DFT results

Task: estimate the HSE03 result for KMoS2 [P-1] (ε_[100] = +1%, uniaxial).
Answer: calculated electronic band gap 1.3 eV